First-principles data

| compound | symmetry | functional | result |
|---|---|---|---|
| tetragonal Sn2AgMgBa | I-4m2 | r²SCAN | shear modulus G 28.0 GPa; Young's modulus (Y) 69.9 GPa; Poisson's ratio 0.25; density 6.01 g/cm^3; bulk modulus −V(∂P/∂V) 46.7 GPa; elastic anisotropy index Aᵁ 0.08 |
| hexagonal ZnZr5Si3 | P6_3/mcm | r²SCAN | Drude plasma frequency 2.97 eV; root-mean-square Fermi velocity 2.79 ×10⁵ m/s; ρ_0 × λ 17.7 ×10⁻¹⁶ Ω m²; minimum plasma energy ħω_p 1.99 eV; highest plasma frequency ω_p in any direction 4.31 eV; figure of merit ρλ along the optimal transport axis 9.38 ×10⁻¹⁶ Ω m² |
| hexagonal GaTi4C2As | P-6m2 | r²SCAN | E_f -0.92 eV atom⁻¹ |
| tetragonal Sn3Pt4TiSr2 | P-4m2 | r²SCAN | N(E_F) with SOC 0.47 per eV per atom |